- Cu2P (Fm-3m), (111) surface, 12.5 Å film: r2SCAN work function 4.73 eV
- MnAu2Ag (I-4m2), (100) surface, 4.0 Å film: r2SCAN work function 4.52 eV
- chromium gallium carbide (Cr2GaC) (R-3m), (11-20) facet, 8.5 Å film: WC work function 3.91 eV
- Pt2Te(11-20) surface (P6_3/mmc), 7.8 Å film: r²SCAN+SOC work function 4.98 eV
- Al4Np(100) surface (Imma), 4.4 Å film: SOGGA (remark: not the ground state) work function 3.67 eV
- Ni5Co4(100) surface (I4/mmm), 3.7 Å film: HSE06 work function 4.32 eV
- WTiO3(100) surface (C2/m), 15.6 Å film: PBEsol work function 4.28 eV
- Au4Pd2Ti(100) surface (C2/m), 13.5 Å film: BLYP work function 4.41 eV
- elemental tantalum (Ta) (Im-3m), (311) facet, 5.4 Å film: HSE12s work function 3.72 eV [measured: Ta (Im-3m): work function = 4.12 eV (thermionic cathode material)]
- GaPtSi(100) surface (P4/nmm), 10.2 Å film: PBEsol work function 4.71 eV
- CoRu4, (0001) film, about 11 Å thick ({111} on the underlying cubic axes), with Cu for the outermost Ru: r2SCAN (remark: doubtful) work function 4.80 eV
- Y3RhGa3Sn2, (10-10) film, about 12 Å thick (on the ordered crystal's own axes), with Si for the outermost Sn: SG4 work function 3.08 eV
- In2Sc3Se6, (010) film, about 12 Å thick (on the ordered crystal's own axes), with Ga for the outermost In: PBEsol work function 5.08 eV
- Cu7Co(010) surface (P2_1/m), 6.2 Å film: r2SCAN (remark: doubtful) work function 4.39 eV
- Ir2UGe2(100) surface (P4/nmm), 6.2 Å film: LDA (remark: not the ground state) work function 4.26 eV
- Sn2TaS6 (C2/m), sheet, 1 layer: PBEsol work function 5.54 eV
- GaIrSrBa(11-20) surface (R3m), 8.7 Å film: LDA work function 2.97 eV
- PtFe8(100) surface (I4/mmm), 12.8 Å film: r2SCAN work function 3.84 eV
- AgSbSe3(100) surface (C2/m), 20.4 Å film: r2SCAN work function 5.39 eV
- HfScN(11-20) surface (P3m1), 8.0 Å film: HISS work function 3.30 eV
- Cu2Ag3(10-11) surface (R-3m), 12.0 Å film: PBEsol work function 4.39 eV
- Zn2Au4YMg, (11-20) film, about 9 Å thick: r2SCAN work function 4.23 eV
- Au3Ba2(11-20) surface (R-3m), 11.9 Å film: PBEsol work function 2.92 eV
- Cu3Ca2O5(100) surface (Cmmm), 3.8 Å film: PBEsol work function 4.71 eV